DFT results

BeHgZn3Se5 (C2, monoclinic), ordered, space group C2, 50% unlike pairs by PBEsol (remark: doubtful: it relaxed to a cell whose proportions differ from the given one's by over 8%) => E − E(Imm2 order, 40% unlike pairs) -0.423 meV/atom